First-principles data

| compound | symmetry | case | theory | remark | near-Fermi-level density of states (DOS, window half-width ≈ 0.4 eV) [states/eV per atom] |
|---|---|---|---|---|---|
| orthorhombic ordered Zr0.5Hf0.5H | Pmm2, no. 25 | cell parameters taken from ZrTiH2 | TPSS | - | 0.460 |
| rhombohedral Ca1 Co4 O8 | R-3m, no. 166 | - | DFT (PBEsol) | doubtful | 0.562 |